Computed values

formula  case  theory  mean length of the W-W bonds anchoring it to the surface, before the kick [angstrom]  mean O-W bond length between it and the substrate before the kick [angstrom]  initial W-O bond length within the group [angstrom]  Σq_Bader of the group before the kick [e]  q(W) of the kicked atom (Bader partitioning, before recoil) [e]  mean Bader charge on the bonded W neighbors before the kick [e]
clean W(110) + 3.5 O/nm²  recoil ejection of WO from the surface, kick along the outward normal to the group WO as a whole with ligands that it shared with its neighbours, which has 10 W-W and 2 O-W bonds to the surface and whose W lies 1.15 Å below the highest atom, 0.85 nm² cell at 0 K  r²SCAN  2.91  2.07  2.06  -0.79  0.29  0.13